Calculated properties

Within RPBE//r²SCAN+rVV10, the reaction BCl3 → BCl2* + Cl* (dissociative adsorption) on bare siloxane-terminated α-quartz SiO2(0001) (1.44 nm² surface cell) (remark: r2SCAN+rVV10 missed its lab check on barriers; another bond may react more easily; may be largely strain) is found to have a reverse activation barrier Ea,r of 0.30 eV.

Within a mean-field microkinetic model on optB88-vdW//rev-vdW-DF2 (worse than guessing on published processes), thermal ALD of ScSi on Sc/Si-terminated ScSi(010) (axes c < a < b) from ScCp2Cl, then SiH3N(CH3)2 (doses: 10 Pa for 2 s then 100 Pa for 10 s, with 5 s purges) (remark: this model missed its lab check; the model has no silicide that is richer in Si; the model has no sink for the precursor's carbon, so any that stays limits growth; no growth of ScSi, with solid SiC favoured; that may be false, as this functional puts deposition too far uphill) is found to have a net growth per cycle (GPC) of Sc at 400 °C of 0.00 atoms/nm².